Computed values

A vanadium atom occupying a hafnium lattice site in t-hafnium dioxide was studied in G₀W₀@r²SCAN + r²SCAN relaxation energies (remark: less sure for a partly filled d or f shell; a charge may not be stable; the host's gap may be too narrow; not converged with the cell's size; not checked against measurements), where its (+/0) CTL above the VBM equals 2.87 eV. Within DFT (r2SCAN), the vacancy–aluminum complex (V_Si–Al_Si) in 4H-carborundum (Si_h–Si_k site pair, M(q = -1) = 2 μ_B, M(q = -2) = 3 μ_B) (remark: the same atoms are lower as another defect; the spin is unsure; may be a broken-symmetry spin state; the pair isn't bound at some charges; this method missed its lab check) is found to have a (−/2−) CTL above the VBM of 1.30 eV and a (−/2−) CTL below the CBM of 1.31 eV.